Simulation summary

SOGGA run on SrAuP (1 0 0) surface [Immm], 8.6 Å thick finished: E_vac − E_CBM = 3.27 eV
optB88-vdW run on BaCa2P2 (10-11) surface [P-3m1], 14.5 Å thick finished: E_vac − E_CBM = 1.95 eV
LDA run on ordered In0.6Al0.4As0.2Sb0.8 (1 0 0) surface [C2], 9.9 Å thick finished: E_vac − E_CBM = 4.15 eV
HISS+SOC run on CsBr2 (1 1 0) surface [I4/mmm], 6.9 Å thick finished: E_vac − E_CBM = 2.91 eV
HSEsol run on yttrium fluoroselenide (1 0 0) surface [P4/nmm], 11.5 Å thick finished: E_vac − E_CBM = 3.51 eV
HSE06@PBE run on ordered In0.5Al0.125Ga0.375S0.75Se0.25, 2D sheet finished: E_vac − E_CBM = 3.89 eV
PBEsol run on CsLiSnCl6 (11-20) surface [P312], 9.8 Å thick finished: E_vac − E_CBM = 5.06 eV
N12 run on ZrTi2SiO8 [Cmmm], (010) surface, 9.7 Å film finished: E_vac − E_CBM = 5.51 eV